Simulation summary

hexagonal Cd(SH)I (P6₃mc)
functional: r2SCAN+rVV10
mass density: 4.69 g/cm³
decomposition energy (negative if stable): 17 meV atom⁻¹
cohesive energy E_c: 2.56 eV/atom

KCuSe2 (Pmmm)
functional: rev-vdW-DF2
mass density: 4.02 g/cm³
decomposition energy (negative if stable): 44 meV atom⁻¹
D(E_F): 0.22 per eV per atom

tetragonal KAg₄In₈ (I4/mmm)
functional: DFT (r2SCAN)
mass density: 7.64 g/cm³
decomposition energy (negative if stable): 40 meV atom⁻¹
cohesive energy E_c: 2.52 eV/atom
D(E_F): 0.32 per eV per atom

PdSbSe (P213)
functional: DFT-LDA
mass density: 8.30 g/cm³
decomposition energy (negative if stable): -73 meV atom⁻¹
D(E_F): 0.40 per eV per atom
experimental value: density 8.09 g/cm³ (milotaite, calculated from X-ray cell)

monoclinic ZnSbO₂Cl (P2₁/m)
functional: r2SCAN+rVV10
mass density: 5.24 g/cm³
decomposition energy (negative if stable): 14 meV atom⁻¹
cohesive energy E_c: 3.79 eV/atom

tetragonal Sc₂MgGe₂ (P4/mbm)
functional: DFT (r2SCAN)
mass density: 4.47 g/cm³
decomposition energy (negative if stable): -15 meV atom⁻¹
cohesive energy E_c: 4.27 eV/atom
D(E_F): 0.28 per eV per atom

cubic Ta₃Re (Fm3̄m)
functional: DFT (r2SCAN)
mass density: 17.90 g/cm³
decomposition energy (negative if stable): 59 meV atom⁻¹
cohesive energy E_c: 8.10 eV/atom
D(E_F): 0.74 per eV per atom

orthorhombic Hf₃SiC (Cmcm)
functional: DFT (r2SCAN)
mass density: 11.66 g/cm³
decomposition energy (negative if stable): 39 meV atom⁻¹
cohesive energy E_c: 7.19 eV/atom
D(E_F): 0.47 per eV per atom

cubic Na₂Pd₆B (Fm3̄m)
functional: DFT (r2SCAN)
mass density: 8.52 g/cm³
decomposition energy (negative if stable): -3 meV atom⁻¹
cohesive energy E_c: 3.92 eV/atom
D(E_F): 0.40 per eV per atom

monoclinic CuWO₃F₂ (P2₁/m)
functional: r2SCAN+U
mass density: 6.22 g/cm³
decomposition energy (negative if stable): -14 meV atom⁻¹

trigonal Mg₂MnF₆ (P3̄1m)
functional: r2SCAN+U+rVV10
mass density: 3.53 g/cm³
decomposition energy (negative if stable): 23 meV atom⁻¹

Cu3In (P63/mmc)
functional: DFT (r2SCAN)
mass density: 9.18 g/cm³
decomposition energy (negative if stable): 20 meV atom⁻¹
cohesive energy E_c: 3.53 eV/atom
D(E_F): 0.32 per eV per atom

hexagonal octalithium silicate (P6₃cm)
functional: DFT (r2SCAN)
mass density: 2.24 g/cm³
decomposition energy (negative if stable): -5 meV atom⁻¹
cohesive energy E_c: 4.62 eV/atom

orthorhombic sodium aurate (Cmcm)
functional: DFT (r2SCAN)
mass density: 7.17 g/cm³
decomposition energy (negative if stable): 52 meV atom⁻¹
cohesive energy E_c: 3.37 eV/atom

orthorhombic ZrTi₂Sb (Cmcm)
functional: DFT (r2SCAN)
mass density: 6.41 g/cm³
decomposition energy (negative if stable): -30 meV atom⁻¹
cohesive energy E_c: 4.98 eV/atom
D(E_F): 0.51 per eV per atom

cubic sodium selenoantimonate
functional: r2SCAN+rVV10
mass density: 4.11 g/cm³
decomposition energy (negative if stable): -3 meV atom⁻¹
cohesive energy E_c: 3.00 eV/atom